Computed values

Calculations on rhombohedral InP₂S₆ [R3, #146] (temperature: 300 K) with r²SCAN+rVV10 yield a median heat-carrier speed in the least thermally conductive direction of 1.6 km/s and a median lifetime of heat-carrying phonons along the direction of lowest thermal conductivity of 24 ps.
With r²SCAN, we obtain for orthorhombic AuLaOS [Cmme, #67] (temperature: 300 K) a frequency below which phonons contribute 50% of κL in 100 nm grains of 69 1/cm and a frequency below which phonons contribute 90% of κL in 100 nm grains of 332 1/cm.
Calculations on orthorhombic MoMg₂CaN₄ [Pmn2₁, #31] with r²SCAN yield a Ps of 101 μC/cm2, an upper limit of the energy barrier to polarisation reversal of 125 meV per atom, an upper limit on the depth of the polar energy well of 125 meV per atom, an intrinsic coercive field Ec (upper bound) of 30.2 MV/cm and a total-energy difference E(nonpolar reference) − E(polar) of 125 meV per atom.
Calculations on orthorhombic Mg₃Cs₄H₁₀ [Cmce, #64] with r²SCAN yield a calculated direct band gap of 3.90 eV.